Calculated properties

φ-AgIn2 (No. 140), Lu dopant on an In site, 1 in 16 | DFT-LDA (remark: doubtful: it includes the strain energy of another functional's geometry) | energy of substitution: -0.94 eV
tetragonal AgCu2TiS4 (No. 121), Se dopant on a S site, 1 in 16 | DFT-LDA (remark: doubtful: it includes the strain energy of another functional's geometry) | energy of substitution: 0.54 eV
tetragonal CsCaHF2 (No. 123), Ba dopant on a Cs site, 1 in 8 | SevenNet-0 (machine-learned potential) | energy of substitution: -1.04 eV
h-YInO3, Au dopant on an In site, 1 in 6 | HSE06 hybrid DFT (remark: doubtful: it includes the strain energy of another functional's geometry) | energy of substitution: 4.93 eV
trigonal MgHg2Zn3Te6 (No. 156), Al dopant on a Hg site (site 2 of 2), 1 in 8 | GGA-PBEsol (remark: doubtful) | energy of substitution: 0.01 eV
3R-NbSe2 (R3m), S substituting for Se (site 1 of 2), 1 in 32 | rVV10 | energy of substitution: -0.61 eV
orthorhombic Zn3STe2 (No. 21), Cd dopant on a Zn site (next to 4 Te), 1 in 12 | GGA-PBEsol | energy of substitution: 0.22 eV
cubic NiBi2 (No. 205), Pb dopant on a Bi site, 1 in 16 | DFT-LDA (remark: doubtful: it includes the strain energy of another functional's geometry) | energy of substitution: 0.27 eV
monoclinic Ba2Ir2BSn2 (No. 12), Ni dopant on an Ir site, 1 in 8 | r2SCAN meta-GGA | energy of substitution: 0.93 eV
YZr3N4 (Pm-3m), Sc substituting for Zr, 1 in 12 | GGA-PBEsol (remark: doubtful) | energy of substitution: -0.30 eV
BaO8Cl2 (Fddd), P substituting for O (2-fold site), 1 in 32 | r²SCAN-L (remark: doubtful: it includes the strain energy of another functional's geometry) | energy of substitution: 4.31 eV
rhombohedral HgMgSeTe (No. 160), In dopant on a Hg site, 1 in 7 | SevenNet-l3i5 (machine-learned potential) | energy of substitution: -0.58 eV
monoclinic Sb2S2Se (No. 12), Cl dopant on a S site (3-fold site), 1 in 12 | rVV10 (remark: doubtful) | energy of substitution: -0.15 eV
orthorhombic Hf2MoPtSi2 (No. 31), Zr dopant on a Hf site (9-fold site), 1 in 8 | PET-OMat-S (machine-learned potential) | energy of substitution: -0.13 eV
L12 MnNi3, W dopant on a Mn site, 1 in 8 | GGA-PBEsol | energy of substitution: -0.31 eV
orthorhombic VNbO4 (No. 60), Ni dopant on a vanadium site, 1 in 8 | r2SCAN meta-GGA | energy of substitution: 3.10 eV
monoclinic Ba2TiO4 (No. 14), Hf dopant on a Ti site, 1 in 4 | r²SCAN+rVV10 (remark: doubtful: it includes the strain energy of another functional's geometry) | energy of substitution: 0.36 eV
BaRhCu2 (R3m), Sr substituting for Ba, 1 in 8 | vdW-DF-cx (remark: doubtful: it includes the strain energy of another functional's geometry) | energy of substitution: -0.06 eV
tetragonal Y2CdGe2 (No. 127), Hg dopant on a Cd site, 1 in 6 | r2SCAN meta-GGA | energy of substitution: 0.22 eV
monoclinic Hf2Pt2Se5Te3 (No. 6), Sb dopant on a Se site (site 3 of 5), 1 in 10 | r²SCAN-L (remark: doubtful: it includes the strain energy of another functional's geometry) | energy of substitution: 1.84 eV
trigonal SrPt2Si (No. 153), Ca dopant on a Sr site, 1 in 9 | mBEEF (remark: doubtful: it includes the strain energy of another functional's geometry) | energy of substitution: -0.14 eV
Ni2Cu3Al3 (P-62m), Zn substituting for Al, 1 in 9 | SevenNet-0 (machine-learned potential) | energy of substitution: 0.80 eV
CuZn2GaTe4 (I-42m), As substituting for Te, 1 in 20 | HSE06 hybrid DFT (remark: doubtful) | energy of substitution: 1.27 eV
Co2WSi3 (P-4m2), Nb substituting for W, 1 in 4 | HSE06 hybrid DFT | energy of substitution: -0.78 eV